Computed values

PET-OMat-S (machine-learned potential) predicts that Cu2Al3 (P-3m1, trigonal) ((0001) biaxial strain, ε∥ = +1.6%, ε⊥ = 0) has a strain-induced change in total energy of 5.586 meV/atom and an avg. in-plane stress (+ = tension) of 3.505 GPa.
PET-OMAD-S (machine-learned potential) predicts that Sr5Al9 (R-3m, rhombohedral) (under biaxial strain of -2% in the (0001) plane) has a strain-induced change in total energy of 5.207 meV/atom and an avg. in-plane stress (+ = tension) of -1.788 GPa.
MACE-MPA-0 (machine-learned potential) predicts that Li4NH (lithium nitride hydride) (I41/a, tetragonal) (under biaxial strain of -1% in the (100) plane) has a strain-induced change in total energy of -2.511 meV/atom and an avg. in-plane stress (+ = tension) of 0.238 GPa.
PBEsol predicts that B1 barium monotelluride (uniaxial strain ∥ [111]: -3%) has a strain-induced change in total energy of 3.426 meV/atom and a uniaxial stress (tension positive) of -0.832 GPa.
PET-OMAD-S (machine-learned potential) predicts that AlInGa2Sb4 (Pm) (+1.6% biaxial strain in the (001) plane, other dimensions held) has a strain-induced change in total energy of 5.224 meV/atom and an avg. in-plane stress (+ = tension) of 1.667 GPa.
rev-vdW-DF2 gives h-boron nitride (P63/mmc, hexagonal) ((0001) biaxial strain, ε∥ = -3%, ε⊥ = 0) a strain-induced change in total energy of 58.97 meV/atom and an avg. in-plane stress (+ = tension) of -37.34 GPa.
r2SCAN gives WNi (P4/mmm, tetragonal) (under biaxial strain of +1.6% in the (001) plane) (remark: doubtful) a strain-induced change in total energy of 8.554 meV/atom.
MACE-MPA-0 (machine-learned potential) predicts that TiMoH (Cm) (-2.4% biaxial strain in the (100) plane, other dimensions held) has a strain-induced change in total energy of 18.91 meV/atom and an avg. in-plane stress (+ = tension) of -11.45 GPa.
rigid-ion Morse (force field) predicts that MgZn2O3 (I-4m2, tetragonal) (under biaxial strain of +1.2% in the (001) plane) has a strain-induced change in total energy of 0.707 meV/atom and an avg. in-plane stress (+ = tension) of 0.770 GPa.
PET-OMat-S (machine-learned potential) predicts that Nb3Sb (Pm-3n, cubic) (uniaxial strain ∥ [001]: +0.8%) has a strain-induced change in total energy of 0.532 meV/atom and a uniaxial stress (tension positive) of 1.172 GPa.
SevenNet-0 (machine-learned potential) predicts that wurtzite aluminium arsenide (under biaxial strain of -3% in the (0001) plane) has a strain-induced change in total energy of 19.38 meV/atom and an avg. in-plane stress (+ = tension) of -4.478 GPa.
SevenNet-l3i5 (machine-learned potential) predicts that L12 Pt3Ni (Pm-3m, cubic) (under biaxial strain of -0.5% in the (001) plane) has a strain-induced change in total energy of 0.565 meV/atom and an avg. in-plane stress (+ = tension) of -1.245 GPa.
MACE-MPA-0 (machine-learned potential) gives TiTaGe2 (Pmm2, orthorhombic) (under biaxial strain of -2% in the (100) plane) a strain-induced change in total energy of 4.756 meV/atom and an avg. in-plane stress (+ = tension) of -1.944 GPa.
PBEsol predicts that InGa4Sb5 (R3m, rhombohedral) (under biaxial strain of -1% in the (0001) plane) has a strain-induced change in total energy of 2.104 meV/atom and an avg. in-plane stress (+ = tension) of -1.097 GPa.
MACE-MPA-0 (machine-learned potential) gives Mg2GeO4 (magnesium orthogermanate) (P-3m1, trigonal) (under biaxial strain of -0.5% in the (0001) plane) a strain-induced change in total energy of 0.387 meV/atom and an avg. in-plane stress (+ = tension) of -1.094 GPa.
SCAN predicts that rock-salt scandium(III) nitride (uniaxial strain ∥ [110]: -1.2%) has a strain-induced change in total energy of 2.547 meV/atom and a uniaxial stress (tension positive) of -5.658 GPa.
AM05 gives Cd5S2SeTe2 (I-4m2, tetragonal) ([001] axis strained by +2.4%, remaining dimensions unchanged) a strain-induced change in total energy of 3.062 meV/atom and a uniaxial stress (tension positive) of 1.353 GPa.
PBEsol predicts that Zn2SSe (P3m1, trigonal) (under biaxial strain of +4.5% in the (0001) plane) has a strain-induced change in total energy of 33.33 meV/atom and an avg. in-plane stress (+ = tension) of 5.504 GPa.
PET-OMat-S+D3(BJ) (machine-learned potential) predicts that Sn3GeSi2N8 (Pm) (+0.75% biaxial strain in the (010) plane) has a strain-induced change in total energy of 1.478 meV/atom and an avg. in-plane stress (+ = tension) of 2.257 GPa.
PET-OMat-S (machine-learned potential) predicts that BaPbZr2O6 (Amm2, orthorhombic) (under biaxial strain of -1.2% in the (001) plane) has a strain-induced change in total energy of 3.355 meV/atom and an avg. in-plane stress (+ = tension) of -2.932 GPa.
PBE gives In2GaAs3 (Imm2, orthorhombic) (shear strain of +2.25% between the [001] and [100] directions) a strain-induced change in total energy of 1.583 meV/atom and a shearing stress of 0.828 GPa.
PBE+D3(BJ) gives ZrMoS4 (P-6m2, hexagonal) (uniaxial strain ∥ [11-20]: -0.75%) a strain-induced change in total energy of 0.421 meV/atom and a uniaxial stress (tension positive) of -0.952 GPa.
r2SCAN gives WS3 (tungsten(VI) sulfide) (Pm-3m, cubic) ((111) biaxial strain, ε∥ = +2.4%, ε⊥ = 0) a strain-induced change in total energy of 18.80 meV/atom and an avg. in-plane stress (+ = tension) of 4.819 GPa.
PBEsol predicts that Ga4PN3 (P-43m, cubic) (under biaxial strain of +2% in the (111) plane) has a strain-induced change in total energy of 10.11 meV/atom and an avg. in-plane stress (+ = tension) of 6.056 GPa.